Computed values

Task: estimate the r2SCAN result for the (10-11) facet of IrCo in R-3m, rhombohedral (9.1 Å film) (remark: doubtful: the cells may differ in a second way, such as a distortion that only some of them made, so their differences needn't come from the stated change).
Answer: E_vac − EF 5.02 eV

Q: What does r2SCAN give for the (100) facet of Au4GaSnSb2 in I4/mmm, tetragonal (5.6 Å film)?
A: The E_vac − EF is 4.47 eV.

Q: What does OFR2 give for a two-dimensional crystal of WReTe4 in P-1, triclinic (2 layers)?
A: The E_vac − EF is 4.39 eV.

Q: What does HSE06 give for the (101) facet of Nb4VGa3 in I4/mcm, tetragonal (11.1 Å film)?
A: The E_vac − EF is 3.94 eV.

Task: estimate the PBEsol result for the (010) surface of Ba4AsSe2 in Cmcm (15.1 Å film).
Answer: E_vac − EF 2.37 eV

Task: estimate the optPBE-vdW result for the (11-20) facet of SrAgIn2 in R-3m, rhombohedral (9.3 Å film).
Answer: E_vac − EF 3.87 eV

Task: estimate the PBEsol result for the (11-20) facet of Ni2Sn in P6_3/mmc, hexagonal (8.5 Å film).
Answer: E_vac − EF 4.75 eV

Task: estimate the PBEsol result for the (100) surface of LaAg3Al in I4mm (8.6 Å film).
Answer: E_vac − EF 3.60 eV

Q: What does HSE06 give for the (110) facet of Au3Sn2Sb in C2/c, monoclinic (13.1 Å film)?
A: The E_vac − EF is 4.41 eV.

Q: What does HSE06 give for the (100) facet of La3IrPt in C2/m, monoclinic (14.2 Å film)?
A: The E_vac − EF is 2.65 eV.

Task: estimate the r2SCAN result for the (110) facet of BiO2 in C2/c, monoclinic (10.7 Å film).
Answer: E_vac − EF 5.36 eV

Q: What does r2SCAN give for the (100) surface of Ta8Rh in I4/mmm (9.7 Å film)?
A: The E_vac − EF is 3.91 eV.

Task: estimate the BEEF-vdW result for the (10-10) facet of NbNi2 in P6_3/mmc, hexagonal (12.3 Å film).
Answer: E_vac − EF 4.43 eV

Task: estimate the MGGAC result for the (10-11) surface of TiMo4 in R-3m (11.0 Å film).
Answer: E_vac − EF 3.57 eV

Q: What does vdW-DF-C09 give for a (101) film of MgSc4Ag (about 13 Å thick)?
A: The E_vac − EF is 2.58 eV.

Task: estimate the r2SCAN+SOC result for the (11-20) facet of Hf4GePN2 in P-6m2, hexagonal (4.9 Å film).
Answer: E_vac − EF 3.54 eV

Q: What does r2SCAN give for the (100) facet of Ag5Cu3 in I4mm, tetragonal (9.9 Å film)?
A: The E_vac − EF is 4.23 eV.

Q: What does LDA give for the (11-20) facet of Zr2GaC in R-3m, rhombohedral (8.2 Å film)?
A: The E_vac − EF is 3.39 eV.

Task: estimate the HSEsol result for a (010)-oriented film of V3WRu2 (about 13 Å thick ({110} on the underlying cubic axes), with Mn for the outermost Ru).
Answer: E_vac − EF 4.98 eV

Task: estimate the r2SCAN result for the (110) facet of NiAu4Cu5 in P4/mmm, tetragonal (4.1 Å film).
Answer: E_vac − EF 5.10 eV

Q: What does HSE06 give for the (100) facet of Zr2Pt2Ga in C2/c, monoclinic (13.3 Å film)?
A: The E_vac − EF is 3.87 eV.

Task: estimate the HSE06 result for the (0001) facet of CoNi3Cu2 in P-3m1, trigonal (12.2 Å film) (remark: doubtful).
Answer: E_vac − EF 5.25 eV

Task: estimate the BEEF-vdW result for a (100) film of SrPt2ZnGe (about 9 Å thick (on the ordered crystal's own axes), with Pd for the outermost Pt).
Answer: E_vac − EF 3.88 eV

Task: estimate the r2SCAN+SOC result for the (001) facet of FeB-type ZrGe (5.4 Å film).
Answer: E_vac − EF 4.04 eV